At the BSE on r²SCAN level, BaGa2Sb2O7 (R32) shows an oxygen K-edge XANES linear dichroic signal of 2.33 Mb and a Bethe-Salpeter exciton binding energy Eb of the first O 1s absorption peak of 1.6 eV.

According to BSE on r²SCAN, Ca2Bi2O2Se3 (C2/m) has an oxygen K-edge XANES linear dichroic signal of 3.61 Mb and a Bethe-Salpeter exciton binding energy Eb of the first O 1s absorption peak of -0.1 eV.

According to BSE on r²SCAN, Ag3VO4 (I-42m) has an oxygen K-edge XANES linear dichroic signal of 0.24 Mb and a Bethe-Salpeter exciton binding energy Eb of the first O 1s absorption peak of 0.1 eV.

According to BSE on r²SCAN, TlTiSbO6 (P312) has an oxygen K-edge XANES linear dichroic signal of 0.52 Mb and a Bethe-Salpeter exciton binding energy Eb of the first O 1s absorption peak of -0.1 eV.